Simulation summary

At the ωB97M-V//ωB97X-D3(BJ) level, the gas-phase dissociative ionization e⁻ + GeMe2Cl2 → GeMe2Cl⁺ + Cl + 2 e⁻ (remark: not checked against measurements) shows a thermodynamic energy threshold E_thr at 0 K of 11.17 eV. At the ωB97M-V//ωB97X-D3(BJ) level, the reaction SiFCl2Br(g) + e⁻ → SiCl2Br⁺(g) + F⁻(g) + e⁻ (remark: not checked against measurements) shows a thermodynamic energy threshold E_thr at 0 K of 10.90 eV. At the r²SCAN-D4//ωB97X-D3(BJ) level, the gas-phase electron–CFClI collision process yielding the CFCl⁺ fragment ion, a neutral I atom and 2 free electrons (remark: not checked against measurements) shows a thermodynamic energy threshold E_thr at 0 K of 11.36 eV. At the ωB97M-V//ωB97X-D3(BJ) level, the gas-phase ion-pair formation e⁻ + SbMe2 → SbMe⁺ + CH3⁻ + e⁻ (remark: not checked against measurements) shows a thermodynamic energy threshold E_thr at 0 K of 10.12 eV. At the r²SCAN-D4//ωB97X-D3(BJ) level, the gas-phase dissociative electron attachment e⁻ + CaMe2 → CaMe + CH3⁻ (remark: not checked against measurements) shows a thermodynamic energy threshold E_thr at 0 K of 2.05 eV. According to B2GP-PLYP-D3(BJ)//ωB97X-D3(BJ), the reaction PbH4(g) + e⁻ → PbH3⁺(g) + H⁻(g) + e⁻ (remark: not checked against measurements) has a thermodynamic energy threshold E_thr at 0 K of 9.66 eV. According to r²SCAN-D4//ωB97X-D3(BJ), the reaction OsO2Cl(g) + e⁻ → OsO2⁺(g) + Cl⁻(g) + e⁻ (remark: not checked against measurements) has a thermodynamic energy threshold E_thr at 0 K of 10.52 eV. According to r²SCAN-D4//ωB97X-D3(BJ), the gas-phase dipolar dissociation e⁻ + SnF3(NH2) → SnF3⁻ + NH2⁺ + e⁻ (remark: not checked against measurements) has a thermodynamic energy threshold E_thr at 0 K of 9.96 eV. According to r²SCAN-D4//ωB97X-D3(BJ), the gas-phase dissociative ionization e⁻ + SeCl(SMe) → SeCl⁺ + SMe + 2 e⁻ (remark: not checked against measurements) has a thermodynamic energy threshold E_thr at 0 K of 11.69 eV. According to r²SCAN-D4//ωB97X-D3(BJ), the gas-phase ion-pair formation e⁻ + YCl2(OMe) → YCl(OMe)⁺ + Cl⁻ + e⁻ (remark: not checked against measurements) has a thermodynamic energy threshold E_thr at 0 K of 7.65 eV. According to PBE0-D3(BJ)//ωB97X-D3(BJ), the reaction ZrCl(OH)2(g) + e⁻ → Zr(OH)2⁺(g) + Cl⁻(g) + e⁻ (remark: not checked against measurements) has a thermodynamic energy threshold E_thr at 0 K of 8.00 eV. At the r²SCAN-D4//ωB97X-D3(BJ) level, the gas-phase ion-pair formation e⁻ + AuMe(PF3) → Au(PF3)⁺ + CH3⁻ + e⁻ (remark: not checked against measurements) shows a thermodynamic energy threshold E_thr at 0 K of 10.68 eV. According to r²SCAN-D4//ωB97X-D3(BJ), the gas-phase dissociative ionization e⁻ + GaMe2(OSiH3) → GaMe(OSiH3)⁺ + CH3 + 2 e⁻ (remark: not checked against measurements) has a thermodynamic energy threshold E_thr at 0 K of 9.70 eV. According to CCSD(T)//ωB97X-D3(BJ), the gas-phase dissociative electron attachment e⁻ + Si(tBu)F2 → Si(tBu)F + F⁻ (remark: not checked against measurements) has a thermodynamic energy threshold E_thr at 0 K of 1.88 eV. According to r²SCAN-D4//ωB97X-D3(BJ), the reaction RuCl4(g) + e⁻ → RuCl3⁺(g) + Cl⁻(g) + e⁻ (remark: not checked against measurements; a ground state's spin is unsure) has a thermodynamic energy threshold E_thr at 0 K of 8.29 eV. According to CCSD(T)//ωB97X-D3(BJ), the gas-phase dissociative ionization e⁻ + AsI2 → AsI + I⁺ + 2 e⁻ (remark: not checked against measurements) has a thermodynamic energy threshold E_thr at 0 K of 12.11 eV. At the CCSD(T)//ωB97X-D3(BJ) level, the gas-phase dissociative ionization e⁻ + SbH2Ph → SbHPh⁺ + H + 2 e⁻ (remark: not checked against measurements) shows a thermodynamic energy threshold E_thr at 0 K of 10.13 eV. According to ωB97M-V//ωB97X-D3(BJ), the gas-phase ion-pair formation e⁻ + AlMe2(NH3) → AlMe2⁻ + NH3⁺ + e⁻ (remark: not checked against measurements) has a thermodynamic energy threshold E_thr at 0 K of 9.99 eV. At the PBE0-D3(BJ)//ωB97X-D3(BJ) level, the gas-phase dissociative ionization e⁻ + MoCl3(NEt2) → MoCl3⁺ + NEt2 + 2 e⁻ (remark: not checked against measurements) shows a thermodynamic energy threshold E_thr at 0 K of 11.83 eV. At the PBE0-D3(BJ)//ωB97X-D3(BJ) level, the gas-phase dissociative ionization e⁻ + ZnMe(hmds) → ZnMe⁺ + hmds + 2 e⁻ (hmds: bis(trimethylsilyl)amido) (remark: not checked against measurements) shows a thermodynamic energy threshold E_thr at 0 K of 11.22 eV. At the B2GP-PLYP-D3(BJ)//ωB97X-D3(BJ) level, the gas-phase electron–NHBr2 collision process yielding the NBr2⁺ fragment ion, a neutral H atom and 2 free electrons (remark: not checked against measurements) shows a thermodynamic energy threshold E_thr at 0 K of 12.90 eV. According to r²SCAN-D4//ωB97X-D3(BJ), the gas-phase dissociative electron attachment e⁻ + OsO3F2 → OsO2F2 + O⁻ (remark: not checked against measurements) has a thermodynamic energy threshold E_thr at 0 K of 2.65 eV. According to CCSD(T)//ωB97X-D3(BJ), the gas-phase dissociative electron attachment e⁻ + CoHCl2 → CoHCl⁻ + Cl (remark: not checked against measurements; spin-contaminated) has a thermodynamic energy threshold E_thr at 0 K of 0.80 eV. At the CCSD(T)//ωB97X-D3(BJ) level, the gas-phase ion-pair formation e⁻ + HfCl2(OMe) → HfCl2⁻ + OCH3⁺ (rearranged) + e⁻ (remark: not checked against measurements) shows a thermodynamic energy threshold E_thr at 0 K of 11.07 eV. At the B2GP-PLYP-D3(BJ)//ωB97X-D3(BJ) level, the gas-phase dissociative electron attachment e⁻ + SeH(SiH3) → Se(SiH3)⁻ + H (remark: not checked against measurements) shows a thermodynamic energy threshold E_thr at 0 K of 0.58 eV. At the ωB97M-V//ωB97X-D3(BJ) level, the gas-phase DEA reaction WHF + e⁻ → WF + H⁻ (remark: not checked against measurements) shows a thermodynamic energy threshold E_thr at 0 K of 2.36 eV. At the ωB97M-V//ωB97X-D3(BJ) level, the gas-phase dissociative electron attachment e⁻ + GeMe2Et → GeMe2⁻ + C2H5 (remark: not checked against measurements) shows a thermodynamic energy threshold E_thr at 0 K of 1.37 eV. At the PBE0-D3(BJ)//ωB97X-D3(BJ) level, the gas-phase dissociative ionization e⁻ + BCl2(NMe2) → BCl(NMe2)⁺ + Cl + 2 e⁻ (remark: not checked against measurements) shows a thermodynamic energy threshold E_thr at 0 K of 11.57 eV. At the CCSD(T)//ωB97X-D3(BJ) level, the gas-phase dissociative ionization e⁻ + ZrCpMe2 → ZrMe2 + Cp⁺ + 2 e⁻ (remark: not checked against measurements; a ground state's spin is unsure) shows a thermodynamic energy threshold E_thr at 0 K of 13.15 eV. According to CCSD(T)//ωB97X-D3(BJ), the gas-phase dissociative electron attachment e⁻ + RuF(CO)3 → Ru(CO)3⁻ + F (remark: not checked against measurements) has a thermodynamic energy threshold E_thr at 0 K of 2.38 eV. According to ωB97M-V//ωB97X-D3(BJ), the reaction ReOF2(g) + e⁻ → ReF2⁺(g) + O⁻(g) + e⁻ (remark: not checked against measurements) has a thermodynamic energy threshold E_thr at 0 K of 14.39 eV. According to ωB97M-V//ωB97X-D3(BJ), the gas-phase dissociative ionization e⁻ + Ga(MeCp)Me → Ga(MeCp) + CH3⁺ + 2 e⁻ (remark: not checked against measurements) has a thermodynamic energy threshold E_thr at 0 K of 10.02 eV.